Simulation summary

1. MnRh2Ga [Fm-3m], -1.5% uniaxial strain along [001]: HSE06 hybrid DFT (remark: without LO-TO splitting) highest Γ-point phonon frequency 251 1/cm
2. Be1 K1 Li1 Te2 [P3m1]: PET-OMAD-S+D3(BJ) (machine-learned potential) (remark: without LO-TO splitting) highest Γ-point phonon frequency 477 1/cm
3. CaAuO2 [C2/m]: r2SCAN meta-GGA (remark: without LO-TO splitting) highest Γ-point phonon frequency 585 1/cm
4. In1 La1 S2 [R3̄m]: DFT (PBEsol) (remark: without LO-TO splitting) highest Γ-point phonon frequency 266 1/cm
5. Mg1 Pt5 [Cmmm], +0.75% uniaxial strain along [100]: DFT (PBEsol) (remark: without LO-TO splitting) highest Γ-point phonon frequency 297 1/cm
6. Nb1 Pt3 [P4/mmm]: optB88-vdW (remark: without LO-TO splitting) highest Γ-point phonon frequency 228 1/cm
7. K2SrSnS4 [I-42m]: r2SCAN meta-GGA (remark: without LO-TO splitting) highest Γ-point phonon frequency 331 1/cm
8. ordered Cd₀.₅Zn₀.₅Se [P3m1]: r2SCAN meta-GGA (remark: without LO-TO splitting) highest Γ-point phonon frequency 233 1/cm